Crystal, Space group, System, Functional, Remark, Result
cubic iridium (Ir), "Fm3̄m, no. 225", "in tension along [110], other stresses relaxed", DFT-r2SCAN, past the first instability in r2SCAN, transverse strain along [001] at 8.8% tensile strain -3.3 %; transverse strain along [001] at 10% tensile strain -3.9 %; transverse strain along [001] at 11.2% tensile strain -4.5 %; transverse strain along [001] at 12.5% tensile strain -5.2 %
"Ru (0001), bare", -, "trichloro(cyclopentadienyl)hafnium adsorbed, 1.01 nm² cell", optB88-vdW//r2SCAN+rVV10, not checked against measurements; the adsorbed molecule has a nearly broken bond, energy change on adsorption of the intact molecule (negative if bound) -2.87 eV
"InGaZnO₄ (amorphous, quench rate = 270 K/ps)", -, "O atom (bonded to 2 In and 2 Zn; 3.51 Å from the defect) at an O vacancy holding one H (charge -1; as H on metal; the missing O was bonded to 1 In, 1 Ga and 1 Zn; nearest metals Zn at 1.6 Å, In at 2.0 Å, Ga at 2.5 Å, Zn at 3.1 Å and Zn at 3.5 Å)", DFT-r2SCAN, "such values missed their lab check; a learned potential made the glass; it may ionize in a larger cell; metals trap two of the electrons, and in HSE06 such forms are almost never as stable as charge +1; includes a lasting rearrangement of the glass", ¹⁷O quadrupolar coupling constant C_Q 2.93 MHz; quadrupole asymmetry parameter η 0.58
Si₂N₂O (amorphous), -, "reaction Si-O + H2O → Si-OH + H-O of one molecule with one Si-O bond, at one 1.67 Å bond picked for a low product, with the attacked Si bonded to 2 O and 2 N, and the leaving O to 2 Si at an angle of 89° to the bond", r2SCAN+rVV10, not checked against measurements; a learned potential made the glass, energy of the pre-reaction complex relative to the gas-phase molecule and the bare glass 0.02 eV
gas-phase reaction Si(nBu)F3 → SiF3 + nBu, -, -, a collision-limit estimate on ωB97M-V//PBE0-D3(BJ), not checked against measurements, upper bound on log10(k∞/s⁻¹) at 200 °C -26.1; upper bound on log10(k∞/s⁻¹) at 300 °C -18.0; upper bound on log10(k∞/s⁻¹) at 400 °C -12.3
"β-Si₃N₄(0001), surface coverage 6.0 NH₂ nm⁻² and 6.0 NH nm⁻²", -, "reaction N-Zr(C5H5)(NMe2)2* + NH3 → N-Zr(C5H5)(NH2)(NMe2)* + HNMe2 (co-reactant's ligand exchange; following N-H* + ZrCp(NMe2)3 → N-Zr(C5H5)(NMe2)2* + HNMe2; the grafted Zr is bonded to one NH of the surface), 1.50 nm² cell", transition-state theory on ωB97M-V//r2SCAN+rVV10 with a CCSD(T) cluster correction, r2SCAN+rVV10 missed its lab check on barriers, "lg(k/s⁻¹), adsorbed state → TS, at 300 °C 7.2; lg(k/s⁻¹), adsorbed state → TS, at 400 °C 8.1"
iPr-amd* + H₂O* → HiPr-amd* + OH* on the Co(0001) surface, -, "HiPr-amd: N,N'-diisopropylacetamidine, iPr-amd: N,N'-diisopropylacetamidinate", rev-vdW-DF2, -, "O-H bond length in the transition state (breaking bond) 1.10 Å; length of the forming N-H bond in the transition state 1.45 Å; imaginary frequency of the transition state (magnitude, rigid slab) 125 cm⁻¹; Bader charge on the adsorbate in the transition state (net) -0.56 e; E_ZPE(TS) − E_ZPE(IS) -0.07 eV"
"Mo (110), bare", -, "TaCl5 adsorbed on a full inhibitor layer of (dimethylamino)trimethylsilane (bound by SiMe3(NMe2) → SiC5H14N* + ½ H2; 2.0 per nm²), 1.54 nm² cell, gas at 10 Pa", transition-state theory on optB88-vdW//r2SCAN+rVV10, not checked against measurements; with estimated vibrations, "log10 θ_eq of the intact molecule at 400 °C, neglecting reactions -7.2"
"polar orthorhombic (Pca21) HfO2 with Zr on 75% of the cation sites, with the dopants filling adjacent cation planes in turn, normal to the polar phase's b axis", -, "stress-free, Zr24Hf8O64 cell", r2SCAN+rVV10, -, effective coordination of Zr atoms 6.8; average bond length of Zr 2.146 Å; effective coordination of Hf atoms 6.8; average bond length of Hf 2.134 Å; effective coordination of O atoms 3.4; average bond length of O 2.142 Å
"HCl-treated Si(111) (starting termination of one H per top Si, uptake of 1.7 HCl per nm²)", -, "recoil ejection of Cl from the surface, kick along the outward normal to the Cl atom, which has 1 Cl-Si bond to the surface and lies 0.26 Å below the highest atom, 1.15 nm² cell at 0 K", r2SCAN molecular dynamics, "this method missed its lab check on differences between elements' cohesive energies; from the kinematics of one elastic head-on hit from behind, so not a sputtering threshold", lowest helium ion kinetic energy that can impart the threshold recoil 13.1 eV; lowest neon ion kinetic energy that can impart the threshold recoil 5.18 eV; lowest argon ion kinetic energy that can impart the threshold recoil 4.81 eV; lowest krypton ion kinetic energy that can impart the threshold recoil 5.73 eV; lowest xenon ion kinetic energy that can impart the threshold recoil 7.15 eV; threshold incident electron energy E_th for knock-on ejection 72.3 keV
a-SiO₂ slab with 4.1 surface OH per nm², -, "dichlorobis(cyclopentadienyl)hafnium adsorbed on a full inhibitor layer of bis(dimethylamino)dimethylsilane (bound by SiMe2(NMe2)2 + H* → SiC4H12N* + C2H7N; 2.1 per nm²), less one molecule per cell,, 1.45 nm² cell, gas at 10 Pa", transition-state theory on HSE06-D3(BJ)//r2SCAN+rVV10, not checked against measurements; one patch of a glass that a learned potential made; the reference layer relaxed to a lower form; the slab has a lower form; with estimated vibrations, "log10 θ_eq of the intact molecule at 250 °C, neglecting reactions -5.1"
amorphous indium gallium zinc oxide (In:Ga:Zn = 3:2:1 in atomic ratio) with interstitial fluorine, -, "at a site where it rests at charge -1 as a fluoride ion, with F bonded to Ga at 1.91 Å, In at 2.49 Å, Fermi level at the conduction band minimum, against ½F2", DD-PBE0, a learned potential made the glass; not checked against measurements; one site in one model, formation energy in charge state -1 -3.73 eV
the gas-phase dissociation Ru(NH3)⁻ (in loosely held pieces) → Ru⁻ + NH3, -, -, ωB97M-V//ωB97X-D3(BJ), not checked against measurements; an atom's spin-orbit lowering may be too small, ΔE_diss(0 K) 0.22 eV
bare TiN(100), -, "reaction Ru(C6H6)(chd) → Ru(chd)* + C6H6* (Ru(C6H6)(chd) = (benzene)(1,3-cyclohexadiene)ruthenium) at a full inhibitor layer of butanethiol (bound by BuSH → C4H9S* + ½ H2; 5.6 per nm²), 1.78 nm² cell", rev-vdW-DF2//r2SCAN+rVV10, "not checked against measurements; from a constrained structure, not a true saddle; the inhibitors move aside, over an unknown barrier; the reference layer relaxed to a lower form", "ΔE‡ relative to the separated reactants 6.20 eV; transition-state destabilization by the inhibitor (positive if raised), inhibited minus uninhibited surface at their respective best sites 6.89 eV"
gallium arsenide (GaAs), -, "O replacing As, charge 0, spin 1/2, about C3v symmetry, nucleus: Ga with 4 As at 2.45 to 2.46 Å, 4.05 Å from the atom with the most spin, mean of 3 alike", DFT-HSE06, this charge is never the stable one; the isotropic part lacks core polarization, ⁶⁹Ga A-tensor eigenvalue of least magnitude 118 MHz; ⁶⁹Ga principal hyperfine coupling constant (second largest in magnitude) 120 MHz; principal value of A(⁶⁹Ga) with the greatest magnitude 136 MHz
bare W(110), -, "reaction HfCp(NMe2)3 → C11H22HfN3* + H* (by C-H scission; HfCp(NMe2)3 = (cyclopentadienyl)tris(dimethylamido)hafnium) at a full inhibitor layer of methanesulfonic acid (bound by MeSO3H → CH3SO3* + ½ H2; 6.1 per nm²), 1.48 nm² cell", r2SCAN+rVV10, "not checked against measurements; an inhibitor lifts off the surface, over an unknown barrier; an unconfirmed saddle; includes a rearrangement of the surface; the inhibitors move aside, over an unknown barrier", "ΔE‡ relative to the separated reactants 0.71 eV; reaction barrier from the adsorbed state 1.55 eV; transition-state destabilization by the inhibitor (positive if raised), inhibited minus uninhibited surface at their respective best sites 3.92 eV"